diffusion of Ag along the fcc Rh Σ5 (210)[001] symmetric tilt GB by PBEsol (remark: the same calculation in r2SCAN missed its lab check) → Q ∥ [001] (incl. any defect formation) 2.71 eV, Q ∥ [12̄0] (incl. any defect formation) 2.91 eV, activation energy in the easiest direction minus the bulk value -1.11 eV, lowest grain-boundary diffusion activation energy relative to bulk, including the segregation energy -1.90 eV